Computed values

When Zr2ZnB2 (space group Cmmm) is calculated with DFT-r2SCAN, the CIE L* is 74, the a* coordinate in CIELAB color space is -1, the colour coordinate b* is 2 and the CIELAB chroma C* is 3.
When Ca15NiIr4O24 (space group C2) is calculated with r2SCAN+U, the mean net atomic charge of Ca from Bader analysis is 1.56 e, the mean net atomic charge of Ni from Bader analysis is 1.23 e, the mean net atomic charge of Ir from Bader analysis is 1.59 e and the mean net atomic charge of O from Bader analysis is -1.29 e.
We ran r2SCAN+U on V₂CaRb₃F₉ (space group P3̄m1) and found that its mean net atomic charge of Rb from Bader analysis is 0.90 e, its mean net atomic charge of Ca from Bader analysis is 1.66 e, its mean net atomic charge of V from Bader analysis is 1.62 e and its mean net atomic charge of F from Bader analysis is -0.84 e.
When SrNi2Sn2 (space group P4/nmm) is calculated with DFT-r2SCAN, the optical absorption per unit volume of a small spherical particle in water between 400 and 700 nm is 29 μm²/μm³ and the optical absorption per unit volume of a small spherical particle in water between 700 and 1350 nm is 6.1 μm²/μm³.
When CrSe₃ (space group P2₁/m) is calculated with r2SCAN+rVV10, the calculated direct gap Eg^dir is 0.23 eV.
We ran DFT-r2SCAN on KCeN₄H₈ (space group C2/c) and found that its mean Bader atomic volume of potassium is 21.4 Å³, its mean Bader atomic volume of cerium is 19.7 Å³, its mean Bader atomic volume of nitrogen is 20.2 Å³ and its mean Bader atomic volume of hydrogen is 5.5 Å³.
We ran DFT-r2SCAN on Cu₂GaAlO₁₀As₂ (space group P2₁) and found that its electron effective mass mn* (density of states) is 10 m_e, its effective DOS Nc (T = 300 K) is 8e+20 cm⁻³, its energy difference from the first conduction band to the next with the same spin is 0.02 eV, its hole mass is 16 m_e, its valence-band density-of-states effective mass is 13 m_e and its hole effective density of states (Nv) at 300 K is 1.1e+21 cm⁻³.
We ran DFT-r2SCAN on SnRh₅Zr₂ (space group Pbam) and found that its intraband plasma frequency is 2.87 eV, its RMS Fermi velocity is 3.39 ×10⁵ m/s, its product of resistivity and mean free path is 21.3 ×10⁻¹⁶ Ω m², its min. plasma freq. is 2.22 eV, its plasma frequency along the direction where it is highest is 3.22 eV and its ρ × λ (best axis) is 16.7 ×10⁻¹⁶ Ω m².
When MnCs₃O₄ (space group Imm2) is calculated with r2SCAN+U, the effective hole mass parallel to a is 7.2 m_e, the hole effective mass along b is 12 m_e and the c-axis hole mass mh,c is 15 m_e.
When Ho₅S₇ (space group C2/m) is calculated with DFT-r2SCAN, the Ho–S nearest-neighbor distance is 2.66 angstrom.
We ran DFT-r2SCAN on Zn₃RuBa (space group Imma) and found that its width of the hyperbolic region is 0.00 eV and its average interband contribution to Im(ε) in the 800–2500 nm range is 24.
When scheelite holmium lithium fluoride is calculated with DFT-r2SCAN, the in-plane (ab) hole effective mass is 15 m_e and the c-axis hole mass mh,c is 6.5 m_e.
We ran DFT-r2SCAN on CaC2-type gadolinium dicarbide and found that its bulk modulus B is 113 GPa.
We ran r2SCAN+rVV10 on BaNa₂Br₄ (space group Cmcm) and found that its effective mass of electrons along the crystallographic a axis is 0.47 m_e, its electron effective mass me* along the b direction is 0.77 m_e and its c-axis electron effective mass is 1.0 m_e.
We ran DFT-r2SCAN on GaIrV₆ (space group Amm2) and found that its formation energy from the elements is -0.34 eV/atom.
When Mg2PdAgAu4 (space group P4/mmm) is calculated with DFT-r2SCAN, the intraband plasma frequency is 7.06 eV, the RMS Fermi velocity is 10.5 ×10⁵ m/s, the product of resistivity and mean free path is 10.8 ×10⁻¹⁶ Ω m², the min. plasma freq. is 6.99 eV, the plasma frequency along the direction where it is highest is 7.09 eV and the ρ × λ (best axis) is 10.6 ×10⁻¹⁶ Ω m².